DFT results

* Mg2ZnP2 (No. 156): DFT-r2SCAN max. phonon frequency 408 cm⁻¹, highest Γ-point LO phonon wavenumber 408 cm⁻¹, centroid of the phonon DOS 216 cm⁻¹, ΘD from the first moment of the phonon DOS 414 K, width of the largest phonon bandgap 7 cm⁻¹, zero-point vibrational energy 40.1 meV/atom